Computed values

Within DFT-PBEsol, the band of the rock of CH3 bonded to C (mixed with the wag of CH2 bonded to C and Si; one mode per cell) at the reacting site after the step O-H* + Si(nPr)(OMe)3 → O-Si(nPr)(OMe)2* + MeOH on α-cristobalite SiO2(101) surface with 4.9 single silanol groups per nm² (A_cell = 1.6 nm²) (remark: not checked against measurements; the product may have lower forms; rough, from few k-points) is found to have an infrared intensity (per cell, summed over both in-plane directions) of 3.1 km/mol.